We ran r²SCAN on the (11-20) surface plane of ordered Mg₀.₂Zn₀.₈O in No. 156 (terminated by MgZn₄O₅ over MgZn₄O₅) and found that its E_surf is 1.24 J/m².
When the (10-11) surface plane of Ba₂CaTe₃ in No. 164 (terminated by a half layer of Te over Ba, Te and Ca) is calculated with r²SCAN+rVV10, the E_surf is 0.59 J/m².
We ran r²SCAN+U on the (10-11) surface plane of platinum cobalt oxide in No. 166 (terminated by a half layer of Co over O) and found that its E_surf is 2.33 J/m².
We ran r²SCAN on the (001) surface plane of Cu₂AuPS₄ in No. 121 (terminated by a half layer of Cu over 2 S) and found that its E_surf is 0.29 J/m².
We ran r²SCAN on the (101) surface of La5Si3O in I4/mcm (ending in half a plane of La over La and Si) and found that its E_surf is 0.96 J/m².
When the (011) surface plane of CuRhSnS₄ in No. 74 (terminated by a half layer of Sn over Cu) is calculated with r²SCAN, the E_surf is 0.57 J/m².
We ran r²SCAN on the (102) surface plane of YCuAs₂ in No. 129 (terminated by CuAs over Y) and found that its E_surf is 0.90 J/m².
We ran r²SCAN+rVV10 on the (010) surface of Sr2ScGeSe5 in Cmc21 (ending in half a plane of Se over Se) and found that its E_surf is 0.51 J/m².